First-principles data

According to RPBE//r2SCAN+rVV10, the reaction Hf(OCH3)2* + Cl* + CH3OH(g) → Hf(OCH3)3* + HCl(g) at a top Hf atom (originally bonded to 4 O and 3 Cl) on chlorinated (-111)-oriented slab of monoclinic HfO2 with 9.2 × 10¹⁴ chlorine atoms per cm² (1.31 nm² supercell) (remark: not checked against measurements; includes the strain of a crowded layer; may include a rearrangement of the surface) has an energy change on ligand uptake of -1.69 eV.